First-principles data

A neutral vacancy on the Pt sublattice (site 3 of 4) in CoPt<sub>9</sub>Cu<sub>2</sub> in P4/mmm, No. 123 (48-atom cell) was studied in PBEsol+DMFT, where its largest lasting moment of a d shell in the paramagnet equals 1.742 μB and its largest instantaneous moment of a d shell equals 1.947 μB.
A neutral Mn-on-Mg antisite defect (next to 10 Mg and 2 Mn) in Mg<sub>14</sub>MnBi in P-6m2, No. 187 (32-atom cell) was studied in PBEsol+DMFT, where its largest lasting moment of a d shell in the paramagnet equals 3.719 μB and its largest instantaneous moment of a d shell equals 3.794 μB.
Within PBEsol+DMFT, a Cd-on-Al substitution in HfFePdAl in I-4m2, No. 119 (1 in 8) is found to have a largest lasting moment of a d shell in the paramagnet of 0.837 μB and a largest instantaneous moment of a d shell of 1.826 μB.
Within PBEsol+DMFT, Cr substituting for Mn in MnRu2Sb in Fm-3m (1 in 8) is found to have a largest lasting moment of a d shell in the paramagnet of 3.689 μB and a largest instantaneous moment of a d shell of 3.823 μB.
Within PBEsol+DMFT, a neutral Al-on-Mn antisite in MnAu2Al in P63/mmc (32-atom cell) is found to have a largest lasting moment of a d shell in the paramagnet of 3.924 μB and a largest instantaneous moment of a d shell of 3.999 μB.
Within PBEsol+DMFT, a Sb-on-Cr substitution (6-fold site) in Cr<sub>3</sub>GaC<sub>2</sub> in P6<sub>3</sub>/mmc, No. 194 (1 in 24) is found to have a largest lasting moment of a d shell in the paramagnet of 0.771 μB and a largest instantaneous moment of a d shell of 2.081 μB.
Within PBEsol+DMFT, Ni<sub>2</sub>Zn<sub>2</sub>Ge(10-10) surface in P-3m1, No. 164 (6.8 Å film) is found to have a largest lasting moment of a d shell in the paramagnet of 0.054 μB, a largest instantaneous moment of a d shell of 0.933 μB and a mass enhancement of the quasiparticles of 1.189.
Within PBEsol+DMFT, a Pb-on-Ag substitution in AgCu<sub>2</sub>MnSe<sub>4</sub> in I-42m, No. 121 (1 in 4) is found to have a largest lasting moment of a d shell in the paramagnet of 3.465 μB and a largest instantaneous moment of a d shell of 3.686 μB.
Mn<sub>2</sub>FeAl<sub>3</sub> in P4/mmm, No. 123 was studied in PBEsol+DMFT, where its largest lasting moment of a d shell in the paramagnet equals 2.108 μB and its largest instantaneous moment of a d shell equals 2.658 μB.
Within PBEsol+DMFT, the (100) surface of YFe4As2 in P42/mnm (10.7 Å film) is found to have a largest lasting moment of a d shell in the paramagnet of 2.005 μB and a largest instantaneous moment of a d shell of 2.446 μB.
Ti<sub>6</sub>HfCN<sub>6</sub> in R3m, No. 160 was studied in PBEsol+DMFT, where its largest lasting moment of a d shell in the paramagnet equals 0.099 μB and its largest instantaneous moment of a d shell equals 1.443 μB.
Y2RuFe3 in P63/mmc was studied in PBEsol+DMFT, where its largest lasting moment of a d shell in the paramagnet equals 1.247 μB and its largest instantaneous moment of a d shell equals 2.145 μB.
Within PBEsol+DMFT, LaPdNiSb<sub>2</sub>(100) surface in P4/nmm, No. 129 (6.8 Å film) is found to have a largest lasting moment of a d shell in the paramagnet of 0.093 μB, a largest instantaneous moment of a d shell of 0.990 μB and a mass enhancement of the quasiparticles of 1.156.
Within PBEsol+DMFT, a neutral O interstitial in Ba<sub>2</sub>RuH<sub>6</sub> in Fm-3m, No. 225 (36-atom cell) is found to have a largest lasting moment of a d shell in the paramagnet of 0.040 μB and a largest instantaneous moment of a d shell of 1.180 μB.
Be substituting for Ni (site 1 of 2) in SrNi4O8 in R-3m (1 in 8) was studied in PBEsol+DMFT, where its largest lasting moment of a d shell in the paramagnet equals 1.636 μB and its largest instantaneous moment of a d shell equals 1.741 μB.
FeSb<sub>2</sub>O<sub>6</sub>(100) surface in P4<sub>2</sub>/mnm, No. 136 (4.7 Å film) was studied in PBEsol+DMFT, where its largest lasting moment of a d shell in the paramagnet equals 4.719 μB and its largest instantaneous moment of a d shell equals 4.748 μB.
Within PBEsol+DMFT, a neutral vacancy on the Co sublattice (4-fold site) in La<sub>2</sub>Co<sub>3</sub>PtAs<sub>4</sub> in P-4m2, No. 115 (30-atom cell) is found to have a largest lasting moment of a d shell in the paramagnet of 0.762 μB and a largest instantaneous moment of a d shell of 1.536 μB.
A substitutional Co dopant in fcc iron (12.5% Co) was studied in PBEsol+DMFT, where its largest lasting moment of a d shell in the paramagnet equals 1.658 μB and its largest instantaneous moment of a d shell equals 2.350 μB.
A Ga-on-Si substitution (site 2 of 2) in MoSi<sub>3</sub>C<sub>4</sub> in Pmm2, No. 25 (16.7% Ga) was studied in PBEsol+DMFT, where its largest lasting moment of a d shell in the paramagnet equals 0.592 μB and its largest instantaneous moment of a d shell equals 1.843 μB.
Within PBEsol+DMFT, V<sub>3</sub>Cr<sub>5</sub>C<sub>4</sub>O<sub>4</sub> in Cm, No. 8 is found to have a largest lasting moment of a d shell in the paramagnet of 1.356 μB, a largest instantaneous moment of a d shell of 2.308 μB and a mass enhancement of the quasiparticles of 1.873.
Within PBEsol+DMFT, NbAlC in P4/nmm, No. 129 is found to have a largest lasting moment of a d shell in the paramagnet of 0.052 μB and a largest instantaneous moment of a d shell of 1.671 μB.
The (110) surface of Tl2RuCl2Br4 in C2/m (17.0 Å film) was studied in PBEsol+DMFT, where its largest lasting moment of a d shell in the paramagnet equals 1.721 μB and its largest instantaneous moment of a d shell equals 2.121 μB.
Within PBEsol+DMFT, a Cr-on-Ge substitution in MnCo<sub>2</sub>Ge in Fm-3m, No. 225 (1 in 8) is found to have a largest lasting moment of a d shell in the paramagnet of 3.387 μB and a largest instantaneous moment of a d shell of 3.566 μB.
Within PBEsol+DMFT, an Al-on-Sn substitution in Nb<sub>6</sub>FeSn in Pm-3, No. 200 (1 in 4) is found to have a largest lasting moment of a d shell in the paramagnet of 0.702 μB and a largest instantaneous moment of a d shell of 2.057 μB.